Simulation summary

| Formula | Space group | System | Functional | Remark | Change in net spin moment caused by a single vacancy [μB] |
|---|---|---|---|---|---|
| LaNiB$_{3}$O$_{7}$ | Cmme, orthorhombic | neutral missing oxygen atom (v$_{O}$) | r2SCAN | - | 0.00 |
| NiTa2O6 | P42/mnm | neutral O vacancy | r2SCAN | - | 2 |
| ordered Mg$_{0.5}$Hg$_{0.5}$Te | I$\bar{4}$2d, tetragonal | neutral missing magnesium atom (v$_{Mg}$) | r²SCAN+rVV10 | - | 0.00 |
| Na$_{2}$HgO$_{2}$ | I4/mmm, tetragonal | neutral missing oxygen atom (v$_{O}$) | r2SCAN | - | 0.00 |
| MnInO$_{3}$ | P6$_{3}$/mmc, hexagonal | neutral missing oxygen atom (v$_{O}$) | r2SCAN | - | 0.00 |
| NaGaP | C2/m, monoclinic | neutral missing gallium atom (v$_{Ga}$) | r2SCAN | - | 0.21 |
| Ag2HgGeTe2S2 | C2 | neutral S vacancy | r2SCAN | - | 0.00 |
| Li$_{4}$Zr$_{3}$S$_{8}$ | R$\bar{3}$m, rhombohedral | neutral missing sulfur atom (v$_{S}$) | r2SCAN | - | 0.95 |
| InHf$_{4}$N$_{3}$ | P6$_{3}$/mmc, hexagonal | neutral missing indium atom (v$_{In}$) | r2SCAN | - | 0.00 |
| L10 NiPt | P4/mmm | neutral Ni vacancy | r2SCAN | - | -0.61 |
| Pb5TeS4 | R-3m | neutral Pb vacancy | r²SCAN+rVV10 | - | 0.00 |
| CuSbS3 | R-3 | neutral S vacancy | HSE06+D3 | - | 0.00 |
| Fe$_{11}$Si$_{5}$ | Pm$\bar{3}$m, cubic | neutral missing iron atom (v$_{Fe}$) | r2SCAN | - | 2.02 |
| L11 AgSbTe$_{2}$ | - | neutral missing silver atom (v$_{Ag}$) | r²SCAN+rVV10 | - | 0.00 |
| ZrNi$_{2}$ | Fd$\bar{3}$m, cubic | neutral missing nickel atom (v$_{Ni}$) | r2SCAN | - | 0.00 |
| Zr$_{3}$Te$_{2}$S$_{4}$ | P$\bar{3}$m1, trigonal | neutral missing zirconium atom (v$_{Zr}$) | r2SCAN | - | 0.00 |
| CuPbTlAs₂S₅ | P-1 | neutral V_{S} | r2SCAN | - | 0.00 |
| HfSnO$_{4}$ | Cmmm, orthorhombic | neutral missing oxygen atom (v$_{O}$) | HSE06 | - | 0.00 |
| HgIn$_{4}$Te$_{2}$Se | P2/m, monoclinic | neutral missing indium atom (v$_{In}$) | r²SCAN+rVV10 | - | 0.00 |
| CsAlSiO$_{4}$ | Pnma, orthorhombic | neutral missing oxygen atom (v$_{O}$) | r2SCAN | - | 0.00 |
| Cr$_{2}$UO$_{6}$ | P$\bar{3}$1m, trigonal | neutral missing oxygen atom (v$_{O}$) | r²SCAN+U | - | 2 |
| Ti$_{4}$ZnN$_{2}$ | P6$_{3}$/mmc, hexagonal | neutral missing nitrogen atom (v$_{N}$) | r2SCAN | - | 1.97 |
| Tb3Ir3Ga8 | Immm | neutral Ga vacancy | r2SCAN | 4f moments left out | 0.00 |
| Ag$_{2}$WSe$_{4}$ | I$\bar{4}$2m, tetragonal | neutral missing tungsten atom (v$_{W}$) | r²SCAN+rVV10 | - | 0.00 |